Simulation summary

| formula | space group | method | modulus of rigidity (G) [GPa] | Young's modulus (Y) [GPa] |
|---|---|---|---|---|
| WBeB | Pnma | DFT-r2SCAN | 187.5 | 458 |
| PbZrS3 | Pnma | DFT-r2SCAN | 19 | 48 |
| ScIBr | R3m | r2SCAN+rVV10 | 15 | 38 |
| TaFe6P4 | P-6m2 | DFT-r2SCAN | 98 | 244 |